{"compound": "potassium diiodoaurate", "space_group": "R3̄m, no. 166", "method": "r2SCAN+rVV10", "electron mass (in the ab plane) [m_e]": 0.86, "electron mass (along c) [m_e]": 0.26}
{"compound": "Na₄Ru(NO₂)₆·H₂O", "space_group": "C2/c, no. 15", "method": "r²SCAN", "electron mass (at 19° from the normal to the ab plane) [m_e]": 3.0, "electron mass (along b) [m_e]": 5.2, "electron mass (at 19° from a) [m_e]": 6.8}
{"compound": "Rb4PtSi2O7", "space_group": "P-1", "method": "r²SCAN", "electron mass (at 9° from [011]) [m_e]": 1.2, "electron mass (at 10° from the normal to the bc plane) [m_e]": 6.0}
{"compound": "Mg₂ZnBN₃", "space_group": "P6₃/mmc, no. 194", "method": "r²SCAN", "electron mass (in the ab plane) [m_e]": 0.22, "electron mass (along c) [m_e]": 0.47}